When interstitial carbon in Si (charge +1, spin 1/2, about C2v symmetry, nucleus: Si with 4 Si at 2.34 to 2.36 Å, 3.29 Å from the atom with the most spin, mean of 4 alike) is calculated with DD-PBE0 on HSE06 geometries, the net spin on the atom (in its Voronoi cell) is 0.036 electrons.
We ran r²SCAN on HSE06 geometries on Mg on Si's site next to a vacancy of Si in 4H-SiC (P63mc) (4H polytype, charge +1, spin 3/2, on the quasi-cubic site of Si and the quasi-cubic site of Si, about C1 symmetry, nucleus: Si with 4 C at 1.85 to 1.90 Å, 1.85 Å from the atom with the most spin) (remark: a state with opposed spins is lower; the ground state is unsure) and found that its net spin on the atom (in its Voronoi cell) is 0.009 electrons.